First-principles data

KNa2TlBrCl3 [Pm] / TASK / directional harmonic mean hole mass ⟨1/mh*⟩⁻¹: 1.489 m₀
ordered Cd0.25Hg0.75S0.25Se0.75 [Pm] / DFT-PBEsol / cell volume per atom: 27.8 Å^3/atom
GaBAs2 [R3m], at 2.5 GPa / DFT-PBEsol (remark: without LO-TO splitting) / ω_max(Γ): 654 cm⁻¹
LiTlS [P3m1] / DFT (LDA) / cell volume per atom: 21.4 Å^3/atom
Y2Rh3Si [R-3m] / DFT-PBEsol (remark: without LO-TO splitting) / ω_max(Γ): 348 cm⁻¹
I2Br [C2], +3% uniaxial strain along [010] / DFT (LDA) / E_strained − E_unstrained: 0.152 meV per atom / uniaxial stress (tension positive): 0.087 GPa
ordered MgS0.5Se0.5 [I-42d], -1% biaxial strain in the (001) plane / DFT-PBEsol / E_strained − E_unstrained: 0.699 meV per atom / average in-plane normal stress (+ tensile, − compressive): -0.460 GPa
Pb4SnS3Se2 [Imm2], -3% biaxial strain in the (100) plane / HSE12s+SOC / calculated bandgap energy: 0.00 eV